First-principles data

| compound | system | functional | remark | result |
|---|---|---|---|---|
| single Ru adatom on Cu(100) with Ni in a quarter of its top layer | - | transition-state theory on PBEsol with r²SCAN+rVV10's prefactor | not checked against measurements; the added element's arrangement is assumed | hopping rate per path in the easiest direction at 25 °C 4.5e-10 s⁻¹; hopping rate per path in the easiest direction at 100 °C 1.2e-05 s⁻¹; hopping rate per path in the easiest direction at 250 °C 1.3 s⁻¹; hopping rate per path in the easiest direction at 400 °C 780 s⁻¹ |
| amorphous MoO3 with an OH density of 4.1 nm⁻², as a model of native Mo oxide | reaction O-H* + HfCp2Cl2 → O-Hf(C5H5)2Cl* + HCl (HfCp2Cl2 = dichlorobis(cyclopentadienyl)hafnium), surface cell area 1.46 nm², p = 10 Pa | transition-state theory on optB88-vdW//r²SCAN+rVV10 | r2SCAN+rVV10 missed its lab check on sticking probabilities; from a constrained structure, not a true saddle; one patch of a glass that a learned potential made; with estimated vibrations | log10(r_net / s⁻¹) per site at 150 °C, competing reactions neglected 4.1; log10(r_net / s⁻¹) per site at 250 °C, competing reactions neglected 4.1; log10(r_net / s⁻¹) per site at 350 °C, competing reactions neglected 4.0; log10(r_net / s⁻¹) per site at 450 °C, competing reactions neglected 4.0 |